LDA (VWN) gives Al2Cu(100) (C2/m, No. 12) (6.7 Å film) a D(E) averaged from about 0.2 eV below to about 0.2 eV above E_F of 0.498 states/eV per atom. LDA predicts that V2Cl(001) (C222, No. 21) (11.5 Å film) has a D(E) averaged from about 0.2 eV below to about 0.2 eV above E_F of 1.728 states/eV per atom. LDA gives Rb3Bi(0001) (P63/mmc, No. 194) (5.8 Å film) a D(E) averaged from about 0.2 eV below to about 0.2 eV above E_F of 0.300 states/eV per atom. LDA (VWN) gives a sheet of TaWS4 (Pmma) (2 layers) a D(E) averaged from about 0.2 eV below to about 0.2 eV above E_F of 0.436 states/eV per atom. r2SCAN gives Ag2NiSn (Pmn21) a D(E) averaged from about 0.2 eV below to about 0.2 eV above E_F of 0.435 states/eV per atom. PBEsol gives Y2AlSi2(100) (Immm, No. 71) (4.1 Å film) (remark: doubtful) a D(E) averaged from about 0.2 eV below to about 0.2 eV above E_F of 0.487 states/eV per atom. PW91 predicts that the (110) surface of TiRuO4 (I41md) (9.3 Å film) has a D(E) averaged from about 0.2 eV below to about 0.2 eV above E_F of 0.575 states/eV per atom. r2SCAN gives face-centered cubic Al a D(E) averaged from about 0.2 eV below to about 0.2 eV above E_F of 0.351 states/eV per atom and an avg. Fermi velocity v_F of 15.38 10⁵ m/s. LDA predicts that the (010) surface of TiSi (Cmmm) (8.4 Å film) has a D(E) averaged from about 0.2 eV below to about 0.2 eV above E_F of 0.891 states/eV per atom. LDA predicts that ordered PtGe0.5Si0.5(010) (Pmc21, No. 26) (6.0 Å film) has a D(E) averaged from about 0.2 eV below to about 0.2 eV above E_F of 0.523 states/eV per atom. PBEsol predicts that the (010) surface of PtCu3 (C2/m) (5.4 Å film) has a D(E) averaged from about 0.2 eV below to about 0.2 eV above E_F of 0.376 states/eV per atom. PBEsol gives NbMoB4 (P6/mmm, No. 191) a D(E) averaged from about 0.2 eV below to about 0.2 eV above E_F of 0.399 states/eV per atom, a Voigt–Reuss–Hill shear modulus of 193.5 GPa, a VRH-averaged elastic modulus E of 481.1 GPa, an elastic modulus C11 of 610.4 GPa, an elastic modulus C12 of 144.1 GPa and an elastic modulus C13 of 213.2 GPa.